Computed values

- (001) NbNi4 surface (Imma), t_film = 6.1 Å: HSE12 E_vac − EF 4.31 eV
- PdNi4, (110)-oriented slab, thickness ≈ 9 Å, indexed as {100} in the underlying cubic cell, Pt substituted for the outermost Pd: r²SCAN E_vac − EF 5.12 eV
- Zr2Ir6B (P4/mmm), W substituting for Zr, 1 in 8: r2SCAN-L mean density of states in a window of roughly ±0.4 eV centred on EF 0.416 states/eV per atom
- In4GaAsSb4 (R3m): GGA-PBEsol (remark: without LO-TO splitting) highest phonon wavenumber at q = 0 (without LO–TO splitting) 206 1/cm
- TiIr2 (Cmmm): r2SCAN-L (remark: doubtful: it includes the strain energy of another functional's geometry) ΔEf -0.80 eV/atom
- NbSe2I2 (C2/m): HSE06+D3 theoretical direct gap Eg,dir 1.921 eV
- (100) AgZnAsO4 surface (I-4), t_film = 7.5 Å: HSE conduction band minimum below the vacuum level 4.72 eV
- Ti3Al (I4/mmm), Zn-for-Al substitution, sublattice concentration 1/9: TM (remark: doubtful: it includes the strain energy of another functional's geometry) substitution energy E_sub 0.55 eV